First-principles data

| Formula | Space group | Case | Method | Energy of H on one atom less that at its best other site, in the RPA [eV] |
|---|---|---|---|---|
| (111)-oriented cubic GaNiSi surface | F-43m, cubic | sites: 2 | the study of adsorption in the RPA (on RPBE's orbitals and structures) | -0.29 |